1. AuAl2 in Fm-3m, fluorite-type structure, in shear on (111) along [11-2], other stresses relaxed: PBEsol true shear stress τ at γ = 1.4% 0.46 GPa, true shear stress τ at γ = 3.5% 1.22 GPa, true shear stress τ at γ = 7% 2.63 GPa, true shear stress τ at γ = 10.5% 4.17 GPa, true shear stress τ at γ = 14% 5.77 GPa, true shear stress τ at γ = 17.5% 7.52 GPa